1. Tl2ZnSnTe4 [I-42m, tetragonal]: r2SCAN+rVV10 V/N 32 Å³ per atom
2. ordered InAs0.25P0.75 [Amm2, orthorhombic]: DD-r2SCANH with spin-orbit coupling calculated energy gap 1.2 eV
3. LiHf3Te6 [P-3m1, trigonal]: the Boltzmann equation for a metal (on r2SCAN's electron-phonon coupling, with PBEsol's spin-orbit correction) electron λ_mfp (300 K, r2SCAN, any SOC correction applied) 3.2 nm, intrinsic (phonon-limited) resistivity ρ_e-ph at room temperature (r²SCAN plus SOC correction, if any) 131.21 μΩ-cm, line resistivity at 8 nm linewidth and 300 K (square cross-section, r2SCAN with any spin-orbit coupling correction) 107.9 μΩ-cm, Drude relaxation time at room temperature (r2SCAN, with any spin-orbit correction) 6.0 fs, resistivity anisotropy ρ_max/ρ_min 80.08, e-ph-limited resistivity at room temperature, minimised over current direction 88.02 μΩ-cm
4. RbK2Ag3As2 [R-3m]: r2SCAN+rVV10 magnetization M 0.0 μ_B/atom